According to r2SCAN, tetragonal barium cyanamide has a density of 4.51 g/cm³, an energy above competing phases of -438 meV/atom and a cohesive energy of 5.75 eV/atom. As measured, BaCN2 (orthorhombic, Pn21a or Pnma) has a density of 3.11 g/cm³ (single crystal, X-ray density, X-ray diffraction).